First-principles data

At the LDA level, NbW3Se4Te4 (#6) (remark: doubtful) shows a DOS within ~0.4 eV of E_F of 0.315 states/eV per atom.
According to RPBE, a neutral Co-on-Ti antisite in TiCoGe2Si2 (R3m) (24-atom cell) has a DOS within ~0.4 eV of E_F of 0.477 states/eV per atom.
According to GFN1-xTB (tight binding), a neutral F interstitial in TiMoS2Se2 (P3m1) (24-atom cell) has a DOS within ~0.4 eV of E_F of 0.623 states/eV per atom.
At the LDA level, Si2CGe (#160) shows a DOS within ~0.4 eV of E_F of 0.116 states/eV per atom.
At the PBEsol level, Si2Ge (#6) shows a DOS within ~0.4 eV of E_F of 0.313 states/eV per atom.
According to PBEsol, a neutral missing Ti atom in B2 TiRu (32-atom cell) has a DOS within ~0.4 eV of E_F of 0.382 states/eV per atom.
According to PBE, Ba2FeNiF8 (Cm) (remark: doubtful) has a DOS within ~0.4 eV of E_F of 0.286 states/eV per atom and a spin polarization near E_F of -100 %.
At the r2SCAN level, Sc replacing Zr (site 1 of 2) in Zr2TaNbN4 (#25) (12.5% Sc) shows a DOS within ~0.4 eV of E_F of 0.331 states/eV per atom.